First-principles data

According to DFT (PBEsol), rhombohedral YInS2 (space group R-3m) has an energy of formation of -1.44 eV/atom. According to DFT-LDA, rhombohedral Sc2GaP (space group R-3m) (remark: doubtful: it includes the strain energy of another functional's geometry) has an energy of formation of -1.00 eV/atom. At the PET-OMat-S (machine-learned potential) level, tetragonal Mg3Sc2Ru (space group P4/mmm) shows an energy of formation of -0.26 eV/atom. At the HSE06 hybrid DFT level, cubic Cs2MgPbCl6 (space group Fm-3m) shows an energy of formation of -1.83 eV/atom. At the r2SCAN meta-GGA level, tetragonal HfZrBi (space group I4/mmm) shows an energy of formation of -0.24 eV/atom. At the DFT-LDA level, hexagonal potassium phosphide (space group P63/mmc) shows an energy of formation of -0.29 eV/atom. According to WC, rhombohedral Ga4AlN2As3 (space group R3m) (remark: doubtful: it includes the strain energy of another functional's geometry) has an energy of formation of -0.26 eV/atom. At the OFR2 level, tetragonal TaAl2W3 (space group P4/mmm) shows an energy of formation of 0.08 eV/atom. At the rSCAN level, tetragonal Ba2Sr2Cu (space group P4/mmm) (remark: doubtful: it includes the strain energy of another functional's geometry) shows an energy of formation of 0.02 eV/atom. At the r2SCAN meta-GGA level, orthorhombic AlNiCu2 (space group Pmm2) shows an energy of formation of -0.25 eV/atom. According to PET-OMAD-S (machine-learned potential), monoclinic Pb6SSe5 (space group C2/m) has an energy of formation of -0.53 eV/atom. According to DFT-LDA, trigonal Sb3Al3N2As4 (space group P3m1) (remark: doubtful: it includes the strain energy of another functional's geometry) has an energy of formation of 0.01 eV/atom. According to r²SCAN+rVV10+SOC, cubic Au3Cd (space group Pm-3m) has an energy of formation of -0.15 eV/atom. At the DFT (PBEsol) level, tetragonal NiCo2Cd3 (space group P4/mmm) shows an energy of formation of 0.28 eV/atom. At the SevenNet-l3i5 (machine-learned potential) level, Ru3Zn2Si (space group Cmmm) shows an energy of formation of -0.19 eV/atom. According to MACE-MPA-0 (machine-learned potential), SrIn2O4 (space group P21/m) has an energy of formation of -2.08 eV/atom. At the HSE06 hybrid DFT level, tetragonal LaTiSiGe2 (space group I-4m2) (remark: doubtful: it includes the strain energy of another functional's geometry) shows an energy of formation of -0.54 eV/atom. At the SCAN level, orthorhombic Zn4SSe2Te (space group Amm2) (remark: doubtful: it includes the strain energy of another functional's geometry) shows an energy of formation of -0.70 eV/atom. According to DFT (PBEsol), orthorhombic Ca3SiF2 (space group Cmcm) has an energy of formation of -2.15 eV/atom. According to r²SCAN+SOC, tetragonal Ti3Nb3C4N2 (space group P4mm) has an energy of formation of -1.12 eV/atom. At the SCAN+rVV10 level, monoclinic LaBrI2 (space group P21/m) shows an energy of formation of -2.17 eV/atom. At the HSE06 hybrid DFT level, hexagonal SnHgSeTe (space group P-6m2) (remark: doubtful: it includes the strain energy of another functional's geometry) shows an energy of formation of -0.15 eV/atom. At the MACE-MPA-0 (machine-learned potential) level, tetragonal YFe2Ga2C (space group P4/mmm) shows an energy of formation of -0.36 eV/atom. According to rev-vdW-DF2, orthorhombic HfRhPdCu (space group Pmmm) (remark: doubtful: it includes the strain energy of another functional's geometry) has an energy of formation of -0.69 eV/atom.